Simulation summary

Task: estimate the HSE06 + spin-orbit coupling result for holes in tetragonal inverse spinel zinc germanate.
Answer: S (900 K, doping 1e+18 cm⁻³) 844 uV/K, S (900 K, doping 1e+19 cm⁻³) 646 uV/K, S (900 K, doping 1e+20 cm⁻³) 447 uV/K and S (900 K, doping 1e+21 cm⁻³) 250 uV/K

Q: What does r2SCAN + spin-orbit coupling give for HoMgIn (space group P-62m) (remark: The undoped crystal's own electrons and holes change the coefficient by 10 μV/K or more up to 10²⁰ per cm³ at 300 K, up to 10²¹ at 600 K and up to 10²¹ at 900 K, and the second set's often at heavier doping and lower temperature too. Those values, of which some even have their sign reversed, hang on the overlap, and on giving electrons and holes the same relaxation time. r2SCAN can close a real gap. In the DFT code and without spin-orbit coupling, HSE06 gives these bands no gap)?
A: The intrinsic a-axis thermopower at room temperature is -6 uV/K, the intrinsic a-axis thermopower at 600 K is -15 uV/K, the intrinsic a-axis thermopower at 900 K is -20 uV/K, the c-axis Seebeck coefficient α$_{c}$ (undoped, T = 300 K) is -21 uV/K, the c-axis Seebeck coefficient α$_{c}$ (undoped, T = 600 K) is -36 uV/K and the c-axis Seebeck coefficient α$_{c}$ (undoped, T = 900 K) is -35 uV/K.